Simulation summary

Within r2SCAN, Nb3Ni in Cmmm is found to have a CIE L* of 84, an a* value of 2, a CIE b* of 9 and a CIELAB chroma C* of 9. Within r2SCAN, TaV₂Mo in P4/mmm, no. 123 is found to have a CIE L* of 80, an a* value of -3, a CIE b* of 1 and a CIELAB chroma C* of 3. CaNi₆Sn₆ in Immm, no. 71 was studied in r2SCAN, where its CIE L* equals 74, its a* value equals 1, its CIE b* equals -1 and its CIELAB chroma C* equals 1. Within r2SCAN, CaMgPdGe2 in I-4m2 is found to have a CIE L* of 71, an a* value of 1, a CIE b* of -1 and a CIELAB chroma C* of 1. Within r2SCAN, BaPtSn₄ in Cmcm, no. 63 is found to have a CIE L* of 83, an a* value of 2, a CIE b* of 3 and a CIELAB chroma C* of 4. Within r2SCAN, LiEuGe2 in Pnma is found to have a CIE L* of 68, an a* value of -2, a CIE b* of -2 and a CIELAB chroma C* of 3. Hf₁₁Ga₁₀ in I4/mmm, no. 139 was studied in r2SCAN, where its CIE L* equals 78, its a* value equals -1, its CIE b* equals 6 and its CIELAB chroma C* equals 6. Within r2SCAN, Hf₂CN in P4/mmm, no. 123 is found to have a CIE L* of 67, an a* value of 17, a CIE b* of 26 and a CIELAB chroma C* of 32.